First-principles data

Crystal & Symmetry & System & Method & Remark & Result \\
\hline
P substituting for Sc at the Σ5 (310)[001] symmetric tilt grain boundary in L12 Al3Sc & - & substituting for Sc 1.5 Å from the boundary plane, one solute atom per 1.06 nm² & r²SCAN & not checked against measurements; the solute relaxes over 1 Å off that site & segregation energy from a substitutional site in bulk Al3Sc (negative if bound) -1.57 eV \\
β-silicon nitride & P6₃/m, No. 176 & N interstitial, charge +1, C1 symmetry, local vibrational mode: the highest of 2, mainly a stretch of N-N & r²SCAN & the structure may be metastable in r2SCAN & harmonic wavenumber 1648 cm-1; harmonic wavenumber (¹⁵N in place of ¹⁴N at the defect's N) 1620 cm-1; harmonic wavenumber (¹⁵N in place of ¹⁴N at an N 1.25 Å from the defect's N) 1621 cm-1 \\
reaction MoH2(EtCp)2(g) + 28 N2O(g) → Mo(s) + 14 CO2(g) + 10 H2(g) + 28 N2(g) & - & - & r2SCAN+rVV10//rev-vdW-DF2 & this method missed its lab check, putting depositions too far uphill & electronic reaction energy -64.27 eV; reaction free energy with each gas at 1 bar (200 °C) -82.51 eV; reaction free energy with each gas at 1 bar (300 °C) -85.70 eV; reaction free energy with each gas at 1 bar (400 °C) -88.97 eV \\
clean (111) surface of copper & - & C atom (bonded to 3 H and Ga) of intact adsorbed GaMe, coverage 1.14 per nm² & PBEsol ΔSCF on r2SCAN+rVV10 geometries & not checked against measurements; the hole is probably overscreened in this small cell & core-level C 1s binding-energy shift (relative to C bonded to 3 H and Ga in gaseous GaMe, after adding the adsorbate-free surface's work function) -0.53 eV \\
wurtzite gallium nitride & - & diffusion of Ga-site Ge via Ga vacancies, path: the lowest for long-range travel within one plane, charge -2 & r²SCAN & not checked against measurements & migration barrier 2.63 eV \\
α-aluminum oxide & - & Rh dopant on an Al site & DD-RSH-CAM & less sure for a partly filled d or f shell; the host's gap may be too wide & transition level above valence band (-2/-4) 9.35 eV; transition level below conduction band (-2/-4) 0.63 eV \\
orthorhombic nickel monosilicide & Pnma, No. 62 & W dopant on a Ni site & RPBE & not checked against measurements & formation energy relative to that of W's most stable site (extreme Ni-rich limit, where a native defect costs no energy) 0.00 eV; formation energy relative to that of W's most stable site (extreme Si-rich limit, where a native defect costs no energy) 0.00 eV; formation energy relative to that of W's most stable site (chemical potentials midway between their two extremes) 0.00 eV \\
TiN(111) terminated by a full O overlayer where the next N plane would sit, with one H per three O & - & reaction O-H* + HfCp2Cl2 → O-Hf(C5H5)2Cl* + HCl (HfCp2Cl2 = dichlorobis(cyclopentadienyl)hafnium), 0.93 nm² cell & r2SCAN+rVV10 & - & length of the new Hf-O bond in the product 2.13 Å \\